Simulation summary

r2SCAN+rVV10 predicts that a C atom (in C2H5; bonded to 2 H and C, and to Si of the surface) of reacted AlEt3 (split into C4H10Al (on O) and C2H5 (on Si)) on dried a-SiO2 slab with a free OH coverage of 1.4 nm⁻² and strained Si exposed at the surface (adsorbed at an areal density of 0.69/nm²) (remark: one small patch, and a learned potential made the glass; the surface is metastable, as it has a lower form; other products may be lower) has a r(C-H) of 1.10 Å, a d(C–C) of 1.53 Å, a C–Si(surf) bond length of 1.84 Å and a vertical offset Δz from the highest non-H atom of the pre-adsorption surface of 0.1 Å. HSE06 on r2SCAN+rVV10 geometries gives an antiparallel bilayer of HfSe2 in AbC AcB stacking (under a vertical pressure of 2 GPa, sites lettered from the bottom, anions in capitals) (remark: not checked against measurements) a theoretical VBM–CBM gap of 1.2 eV. rev-vdW-DF2 gives CH2CHCCH on the (321) surface of molybdenum a ΔZPE_ads of 0 eV, an adsorbate net charge from Bader charge analysis of -1.63 e, a change in work function due to adsorption of one adsorbate per 1.11 nm² of -0.29 eV and a highest harmonic vibrational frequency of the adsorbate of 3017 cm^-1. r2SCAN+rVV10 gives pseudomorphic iridium on platinum (111) an epitaxial strain vs. relaxed fcc (111) of the film material (tension > 0) of 2.4 %. RPBE gives a 2-atom In cluster on Ru(0001), with a full layer of H in fcc hollows (lowest-energy isomer identified, without surface reaction) (remark: the same calculation in r2SCAN+rVV10 missed its lab check) an average adatom–adatom binding energy per atom of the cluster, isolated-adatom reference (positive = attractive) of -0.04 eV, an energy cost of splitting off one atom as an isolated adatom of -0.08 eV and an Eb/n relative to isolated gas-phase atoms (positive = bound) of 1.86 eV. r2SCAN+rVV10 predicts that tetragonal (P42/nmc) ZrO2 (clamped to the polar phase's (011) plane at 0% biaxial strain, in its own lowest orientation) has a unit-cell volume per cation site of 33.92 Å³ and a mean biaxial stress (tension positive) of 1.8 GPa. scalar-relativistic MP2 predicts that the isolated neutral Sr–Pd diatomic system (head-on impact, CM-frame energies, lowest electronic state obtained) (remark: not checked against measurements; less sure, as one determinant describes the pair poorly) has an apsis of the collision at 1000 eV of 0.672 Å. HSE06 on r2SCAN+rVV10 geometries gives t-phase HfO2 (space group P42/nmc) (relaxed lattice, no epitaxial constraint) (remark: not checked against measurements) a ΔE_HOMO relative to the polar Pca2_1 phase, aligned at the anions of -0.17 eV and a conduction-band offset relative to the polar Pca21 phase (anion-aligned) of 0.04 eV. r2SCAN gives an In atom (bonded to 6 O at 2.05 to 2.39 Å) in amorphous In-Zn oxide (In:Zn = 2:1) (defect-free, quenched sample 1) (remark: such values missed their lab check, which had only other elements; a learned potential made the glass) an indium-115 quadrupolar coupling C_Q of -290 MHz and an EFG asymmetry parameter η of 0.18. RPBE on rescaled rev-vdW-DF2 geometries predicts that the W_Co defect 0.2 Å beneath the Al/Co-terminated (110) surface of CoAl (remark: the same calculation in rev-vdW-DF2 missed its lab check on pure metals) has a W-for-Co substitutional energy E_subst (reference states: pure solid W, pure ferromagnetic solid Co) of 2.10 eV and an E_seg (vs. equivalent site 4.1 Å deep, negative when this site is preferred) of -0.76 eV. CCSD(T)//PBE0-D3(BJ) gives the gas-phase reaction Hf(CF3)(OMe)3 → Hf(OMe)3 + CF3 (remark: not checked against measurements) a BDE_298 of 334.3 kJ/mol. PBEsol ΔSCF on r2SCAN+rVV10 geometries gives a B atom (in BCl2; bonded to 2 Cl, and to N of the surface) of reacted BCl3 (split into BCl2 (on N and Si) and Cl (on Si)) on pristine β-Si3N4(0001) (adsorbed at an areal density of 0.67/nm²) (remark: not checked against measurements; the surface is metastable, as it has a lower form; other products may be lower; less sure, as electrons probably drifted into a level that the hole pulls down) a boron 1s core-electron binding energy shift (ΔCEBE) from B bonded to 3 Cl in gaseous BCl3 of -1.28 eV. DD-RSH-CAM gives erbium on the tin site in α-tin(II) oxide (remark: a further charge may be stable; this method missed its lab check) a highest stable charge state of 1 e and a lowest stable charge state of 0.00 e. r2SCAN gives a freestanding [111]-oriented nanowire, 1.27 nm in diameter, of aluminium (Al) [Fm-3m] (55 atoms in one repeat length) a fractional coordination loss 1 − ⟨Z⟩/Z_bulk of the ideal cut (neighbors within 3.38 Å) of 22 % and a fraction of undercoordinated atoms in the ideal bulk-cut structure of 65 %. HSE06 (partly with r2SCAN force constants) + T-matrix and Boltzmann transport gives Sb_As in aluminium arsenide (AlAs) (N_defect = 1E+20 cm-3, zero defect charge) (remark: the same calculation in r2SCAN missed its lab check) a decrease in the lattice contribution to the thermal conductivity at 300 K of 48 % and an excess thermal resistivity at 300 K of 9.3 m K/kW. r2SCAN gives antipolar orthorhombic (Pbca) Hf0.5Zr0.5O2 with Sc on 6.25% of the cation sites and F on 3.12% of the anion sites (stress-free, one quasi-random Hf15Zr15Sc2O62F2 cell) (remark: not checked against measurements) a shortest edge length of the pseudo-cubic unit cell of 5.025 Å, a median of the three pseudocubic lattice parameters of 5.085 Å and a longest pseudocubic lattice constant of 5.246 Å.